Computed values

According to r²SCAN, WRe₄Al₄ (I4/mmm) has a volume of 14.4 Å^3/atom.